Simulation summary

bare tetragonal SrTiO3(001), SrO-ended, ordered monolayer of the alcohol C12H26O (R-OH → RO* + H*, R = dodecyl, H* on a surface anion), 3.3 molecules per nm², 1 per cell by rev-vdW-DF2 (remark: not checked against measurements) => reaction energy per molecule (from the uncoated surface and the gas, negative if favourable) -2.20 eV, reaction energy per area (from the uncoated surface and the gas, negative if favourable) -7.3 eV/nm²